First-principles data

LaYSc2O6 in P4/mmm, no. 123 / PBE (remark: doubtful: it includes the strain energy of another functional's geometry) / formation energy -3.39 eV/atom
ordered Ba0.5Ca0.5MgO2 in P4/mmm, no. 123 / PBEsol (remark: doubtful: it includes the strain energy of another functional's geometry) / formation energy -2.59 eV/atom
GeWTe8 in P422 / PET-MAD-S 1.6 (machine-learned potential) / formation energy 0.12 eV/atom
LaAlTa2O8 in P2, no. 3 / MACE-MPA-0 (machine-learned potential) / formation energy -3.15 eV/atom